Calculated properties

Task: estimate the r2SCAN+rVV10 result for Cs3OsN3 [No. 176].
Answer: heat of formation -0.30 eV/atom

Task: estimate the r2SCAN+rVV10 result for K2CeCl8 [C2/m].
Answer: heat of formation -1.91 eV/atom

Task: estimate the r²SCAN result for Zr2Cu2Ga [No. 127].
Answer: heat of formation -0.34 eV/atom

Task: estimate the r²SCAN result for Ca2NiP2 [No. 12].
Answer: heat of formation -1.09 eV/atom

Task: estimate the r2SCAN+rVV10 result for KTlHgSe2 [No. 49].
Answer: heat of formation -0.56 eV/atom

Q: What does r²SCAN give for ScZrAl2 [No. 123]?
A: The heat of formation is -0.47 eV/atom.

Q: What does r²SCAN give for Tl2ZnSnF6 [No. 148]?
A: The heat of formation is -2.22 eV/atom.

Q: What does r²SCAN give for HfAu2Zn [No. 123]?
A: The heat of formation is -0.40 eV/atom.